First-principles data

At the HSE06+D3(BJ) level, C6Cl6 (space group P21/c, No. 14) shows a calculated smallest direct gap of 4.530 eV.
According to DFT (LDA), Sc2InGaO6 (space group R3, No. 146) (R3 order with 33% unlike pairs) (remark: doubtful: it includes the strain energy of another functional's geometry) has a ΔE relative to the R-3 ordered structure (67% unlike pairs) of -6.399 meV atom⁻¹.